Computed values

Crystal; Symmetry; System; Method; ε_⊥ (normal to the (001) plane) [%]
tetragonal Al4P3As; P-4m2, no. 115; +1% biaxial strain parallel to (001); r2SCAN; -0.983